Crystal	Symmetry	Case	Method	Remark	top zone-centre optical mode [cm^-1]
ordered ZrS1.75Se0.25	P3m1, no. 156	-	PET-MAD-S 1.6+D3(BJ) (machine-learned potential)	without LO-TO splitting	347
BiSb	R3m, no. 160	-	DFT-LDA	without LO-TO splitting	122
CaSnO3	Pm-3m, no. 221	lattice fixed to that of SrSnO3	GGA-PBE	without LO-TO splitting	657
LiNiAl2	Fm-3m, no. 225	-	WC	without LO-TO splitting	484